Simulation summary

We ran rVV10 on a neutral Se vacancy (next to 2 Sn and 1 Ta) in ZrTaSn2Se8 [P2/m] (36-atom cell, from the pure elements) and found that its defect formation energy is 0.7 eV.

We ran BEEF-vdW on a neutral Ni vacancy defect (Vac_{Ni}) in NiNb₃ [Pm3̄n] (calculated in a cell of 32 atoms) and found that its density of states within about 0.4 eV of the Fermi energy is 1.177 states/eV per atom.